Computed values

crystal & case & functional & remark & Gibbs energy of the eighth transition state relative to the separated reactants (Si-F forms, 25 °C) [kJ/mol] & Gibbs energy of the eighth intermediate relative to the separated reactants (adduct, 25 °C) [kJ/mol] & Gibbs energy of the ninth transition state relative to the separated reactants (H transfer, 25 °C) [kJ/mol] & Gibbs energy of the ninth intermediate relative to the separated reactants (adduct, 25 °C) [kJ/mol] & Gibbs energy of the tenth transition state relative to the separated reactants (Si-N breaks, 25 °C) [kJ/mol] \\
\hline
the aqueous cleavage of the Si-N bond of Si(NH2)3-N(SiH3)2 (a cluster model of silicon nitride) by HF with H3PO4 & 3 further explicit waters, etchant at 1 mol/L, its parts already together, associative path & ωB97M-V/SMD//B3LYP-D4 & this method missed its lab check & -42.7 & -134.9 & -79.7 & -83.7 & -66.9 \\